| crystal | theory | remark | log10 of the compensating charge per cm³ |
|---|---|---|---|
| MoS₂ with 10^18 phosphorus dopant atoms per cubic centimetre, synthesized at 635 °C with the anion share set to 0.65 | HSE06 defect energies in mass action | an upper limit | 12 |
| Si:Ga (N_Ga = 10^18 cm⁻³, T_growth = 900 °C) | VASP (PBEsol with hybrid band edges) | an upper limit | 12 |